W3Mn20C6 (space group R-3m) by DFT-r2SCAN → per-atom electron population of the occupied W(5d) states 5.0, occupied W 5d band centre relative to E_F -2.97 eV, per-atom electron population of the occupied Mn(3d) states 5.7, occupied Mn 3d band centre relative to E_F -2.58 eV, per-atom electron population of the occupied C(2p) states 3.5, occupied C 2p band centre relative to E_F -5.20 eV
trigonal Ta2Zn4O9 (space group P-3c1) by DFT-r2SCAN → effective mass of electrons 0.57 m_e